Simulation summary

formula; space group; system; method; remark; result
Re3Si; Fm-3m; -; MACE-MPA-0 (machine-learned potential); -; "Voigt–Reuss–Hill shear modulus 69.02 GPa; Young's modulus E in the Hill approximation 195.6 GPa; c11 437.1 GPa; c12 371.4 GPa; c44 112.9 GPa; Voigt-Reuss-Hill Poisson ratio ν_VRH 0.417"
Ni2PtCo5; I4/mmm; -; EAM (force field); -; "Voigt–Reuss–Hill shear modulus 62.78 GPa; Young's modulus E in the Hill approximation 169.0 GPa; c11 228.0 GPa; c12 161.1 GPa; c13 162.2 GPa; c33 221.7 GPa"
V6C3P; R3; -; GFN1-xTB (tight binding); -; "Voigt–Reuss–Hill shear modulus 50.81 GPa; Young's modulus E in the Hill approximation 136.8 GPa; c11 211.7 GPa; c12 120.6 GPa; c13 114.2 GPa; c33 208.1 GPa"
Fe6CoCr; I4/mmm; -; PET-OMat-S (machine-learned potential); -; "Voigt–Reuss–Hill shear modulus 81.11 GPa; Young's modulus E in the Hill approximation 204.3 GPa; Voigt-Reuss-Hill Poisson ratio ν_VRH 0.260; longitudinal sound speed in the polycrystalline material 5.566 km s⁻¹; speed of sound (shear waves, polycrystal) 3.172 km s⁻¹; θD from elastic constants 465.2 K"
Mn4MgS3Se2; R3m; -; DFT (r2SCAN); not the ground state; "Voigt–Reuss–Hill shear modulus 16.68 GPa; Young's modulus E in the Hill approximation 45.78 GPa; c11 87.06 GPa; c12 48.21 GPa; c13 43.57 GPa; c33 93.88 GPa"
Al4Pt3IrSr2; P-4m2; -; PET-OMAD-S (machine-learned potential); -; "Voigt–Reuss–Hill shear modulus 37.51 GPa; Young's modulus E in the Hill approximation 100.6 GPa; c11 149.5 GPa; c12 72.55 GPa; c13 88.64 GPa; c33 149.6 GPa"
TaGaBa2O6; Fm-3m; -; DFT (PBEsol); -; "Voigt–Reuss–Hill shear modulus 90.87 GPa; Young's modulus E in the Hill approximation 231.2 GPa; Voigt-Reuss-Hill Poisson ratio ν_VRH 0.272; longitudinal sound speed in the polycrystalline material 6.041 km s⁻¹; speed of sound (shear waves, polycrystal) 3.379 km s⁻¹"
LaIrSbO6; P-31c; -; MACE-MPA-0 (machine-learned potential); -; "Voigt–Reuss–Hill shear modulus 44.17 GPa; Young's modulus E in the Hill approximation 119.0 GPa; highest zone-center phonon frequency of the computed cell 625.9 cm⁻¹; energy relative to the ordered P312 structure -4.351 meV atom⁻¹; Voigt-Reuss-Hill Poisson ratio ν_VRH 0.347; longitudinal sound speed in the polycrystalline material 5.143 km s⁻¹"
AgNb2; Fmmm; -; PET-OMAD-S (machine-learned potential); -; "Voigt–Reuss–Hill shear modulus 40.52 GPa; Young's modulus E in the Hill approximation 111.3 GPa; Voigt-Reuss-Hill Poisson ratio ν_VRH 0.373; longitudinal sound speed in the polycrystalline material 4.603 km s⁻¹; speed of sound (shear waves, polycrystal) 2.068 km s⁻¹; θD from elastic constants 269.3 K"
NiRhRu4; P3m1; -; PET-OMat-S (machine-learned potential); -; "Voigt–Reuss–Hill shear modulus 135.2 GPa; Young's modulus E in the Hill approximation 347.2 GPa; c11 469.6 GPa; c12 171.4 GPa; c13 159.5 GPa; c33 492.6 GPa"
Sn5C2Ge3; R3m; -; PET-OMAD-S (machine-learned potential); -; "Voigt–Reuss–Hill shear modulus 28.63 GPa; Young's modulus E in the Hill approximation 75.25 GPa; c11 104.6 GPa; c12 42.72 GPa; c13 44.89 GPa; c33 138.6 GPa"
Ti2Ta; Fd-3m; -; PET-OMat-S (machine-learned potential); -; "Voigt–Reuss–Hill shear modulus 12.77 GPa; Young's modulus E in the Hill approximation 36.98 GPa; c11 148.8 GPa; c12 101.8 GPa; c44 8.29 GPa; Voigt-Reuss-Hill Poisson ratio ν_VRH 0.448"
Fe2Mn; Immm; -; MACE-MPA-0 (machine-learned potential); not the ground state; "Voigt–Reuss–Hill shear modulus 89.47 GPa; Young's modulus E in the Hill approximation 217.6 GPa; Voigt-Reuss-Hill Poisson ratio ν_VRH 0.216; longitudinal sound speed in the polycrystalline material 5.344 km s⁻¹; speed of sound (shear waves, polycrystal) 3.216 km s⁻¹; θD from elastic constants 481.1 K"
Fe2NbSi; Fm-3m; -; SevenNet-0 (machine-learned potential); -; "Voigt–Reuss–Hill shear modulus 51.74 GPa; Young's modulus E in the Hill approximation 146.0 GPa; c11 324.2 GPa; c12 246.6 GPa; c44 62.72 GPa; Voigt-Reuss-Hill Poisson ratio ν_VRH 0.411"
YbKS2; P6_3/mmc; -; DFT (r2SCAN); 4f levels left out; "Voigt–Reuss–Hill shear modulus 32.20 GPa; Young's modulus E in the Hill approximation 79.56 GPa; c11 101.6 GPa; c12 30.94 GPa; c13 24.85 GPa"
LuHI2; P63/mmc; -; PET-OMat-S+D3(BJ) (machine-learned potential); -; "Voigt–Reuss–Hill shear modulus 17.05 GPa; Young's modulus E in the Hill approximation 43.73 GPa; c11 95.30 GPa; c12 27.96 GPa; c13 11.44 GPa; c33 40.75 GPa"
Tl4Hg2SeO; P2/m; -; DFT (r2SCAN); doubtful: it relaxed to a cell whose proportions differ from the given one's by over 8%; "Voigt–Reuss–Hill shear modulus 5.70 GPa; Young's modulus E in the Hill approximation 15.26 GPa; Voigt-Reuss-Hill Poisson ratio ν_VRH 0.340; longitudinal sound speed in the polycrystalline material 1.605 km s⁻¹; speed of sound (shear waves, polycrystal) 0.791 km s⁻¹; θD from elastic constants 85.14 K"
AlAu4Ca5; P4/mmm; -; SevenNet-0 (machine-learned potential); -; "Voigt–Reuss–Hill shear modulus 15.76 GPa; Young's modulus E in the Hill approximation 42.32 GPa; c11 61.61 GPa; c12 36.10 GPa; c13 37.07 GPa; c33 58.74 GPa"
C18H19F2FeN6O3S2; Cc; -; r²SCAN+rVV10; doubtful: the run may have ended in a false, metastable or unconverged electronic or spin state; "Voigt–Reuss–Hill shear modulus 6.08 GPa; Young's modulus E in the Hill approximation 16.28 GPa; maximum local spin moment 3.820 μ_B"
Cs4Au2AsSb; Amm2; -; PET-OMat-S (machine-learned potential); -; "Voigt–Reuss–Hill shear modulus 4.21 GPa; Young's modulus E in the Hill approximation 11.45 GPa; Voigt-Reuss-Hill Poisson ratio ν_VRH 0.359; longitudinal sound speed in the polycrystalline material 1.847 km s⁻¹; speed of sound (shear waves, polycrystal) 0.865 km s⁻¹; θD from elastic constants 83.82 K"
C2H8Cl2N4Te2Zn; P-1; -; rVV10; -; "Voigt–Reuss–Hill shear modulus 5.00 GPa; Young's modulus E in the Hill approximation 13.10 GPa; Voigt-Reuss-Hill Poisson ratio ν_VRH 0.311"
Ga2Y2ScN5; Imm2; constrained to the ScIn2Ga2N5 lattice; DFT (PBEsol); -; "Voigt–Reuss–Hill shear modulus 19.62 GPa; Young's modulus E in the Hill approximation 56.79 GPa; Voigt-Reuss-Hill Poisson ratio ν_VRH 0.448; longitudinal sound speed in the polycrystalline material 6.233 km s⁻¹; speed of sound (shear waves, polycrystal) 1.921 km s⁻¹"
Al2STe2; Imm2; -; PET-MAD-S 1.6+D3(BJ) (machine-learned potential); -; "Voigt–Reuss–Hill shear modulus 19.39 GPa; Young's modulus E in the Hill approximation 47.39 GPa; Voigt-Reuss-Hill Poisson ratio ν_VRH 0.222; longitudinal sound speed in the polycrystalline material 3.693 km s⁻¹; speed of sound (shear waves, polycrystal) 2.208 km s⁻¹; θD from elastic constants 238.2 K"
Fe3Pd3Pt2; Pmmm; -; SevenNet-0 (machine-learned potential); -; "Voigt–Reuss–Hill shear modulus 53.35 GPa; Young's modulus E in the Hill approximation 142.8 GPa; Voigt-Reuss-Hill Poisson ratio ν_VRH 0.338; longitudinal sound speed in the polycrystalline material 4.120 km s⁻¹; speed of sound (shear waves, polycrystal) 2.038 km s⁻¹; θD from elastic constants 281.4 K"
Al2CdTe4; P-42m; -; PET-OMAD-S (machine-learned potential); -; "Voigt–Reuss–Hill shear modulus 15.39 GPa; Young's modulus E in the Hill approximation 39.70 GPa; c11 48.56 GPa; c12 33.49 GPa; c13 21.00 GPa; c33 40.93 GPa"
Mg3Hg2Te5; R3m; -; PET-MAD-S 1.6 (machine-learned potential); -; "Voigt–Reuss–Hill shear modulus 10.84 GPa; Young's modulus E in the Hill approximation 29.60 GPa; c11 55.31 GPa; c12 29.71 GPa; c13 25.20 GPa; c33 59.84 GPa"
PbCaTeO6; P312; constrained to the SrPbTeO6 lattice; DFT (PBEsol); -; "Voigt–Reuss–Hill shear modulus 31.82 GPa; Young's modulus E in the Hill approximation 81.59 GPa; c11 162.0 GPa; c12 80.98 GPa; c13 22.24 GPa"
CdPb3Se2Te2; R-3m; -; GFN1-xTB (tight binding); -; "Voigt–Reuss–Hill shear modulus 23.34 GPa; Young's modulus E in the Hill approximation 63.19 GPa; c11 98.69 GPa; c12 51.58 GPa; c13 62.78 GPa; c33 97.42 GPa"
InAu5; P2/m; -; PET-OMat-S (machine-learned potential); doubtful; "Voigt–Reuss–Hill shear modulus 11.82 GPa; Young's modulus E in the Hill approximation 34.30 GPa; energy per atom referenced to the R32 structure 5.02 meV atom⁻¹; Voigt-Reuss-Hill Poisson ratio ν_VRH 0.451; longitudinal sound speed in the polycrystalline material 2.829 km s⁻¹; speed of sound (shear waves, polycrystal) 0.850 km s⁻¹"
InRhNbLi; F-43m; constrained to the LiNbRhAl lattice; DFT (PBEsol); -; "Voigt–Reuss–Hill shear modulus 92.69 GPa; Young's modulus E in the Hill approximation 244.2 GPa; c11 301.1 GPa; c12 183.4 GPa; c44 125.7 GPa"
GdAG (Al5Gd3O12); -; constrained to the Gd3Ga5O12 lattice; PET-OMat-S (machine-learned potential); -; "Voigt–Reuss–Hill shear modulus 83.48 GPa; Young's modulus E in the Hill approximation 202.7 GPa; c11 218.5 GPa; c12 67.79 GPa; c44 89.37 GPa; Voigt-Reuss-Hill Poisson ratio ν_VRH 0.214"
BaIn6Si2; P4/mmm; -; PET-OMAD-S (machine-learned potential); -; "Voigt–Reuss–Hill shear modulus 8.10 GPa; Young's modulus E in the Hill approximation 22.87 GPa; c11 49.26 GPa; c12 42.17 GPa; c13 39.18 GPa; c33 48.24 GPa"